Simulation summary

| Crystal | Case | Method | Remark | Minimum O–Hf bond length [angstrom] | max. O-Hf bond distance [angstrom] | O–Ge bond length to the adsorbate [angstrom] |
|---|---|---|---|---|---|---|
| surface-hydroxylated m-HfO2(-111) (2.3 OH_t and 2.3 OH_br per nm²) | surface O atom (bonded to 3 Hf, and to Ge of the adsorbate; 1.4 Å below the adsorbate-free surface's top heavy atom) beside reacted GeCl4 (split into Cl3Ge (on Hf and O) and Cl (on Hf)), areal coverage of 0.76 per square nanometer | r2SCAN+rVV10 | other products may be lower | 2.22 | 2.25 | 2.01 |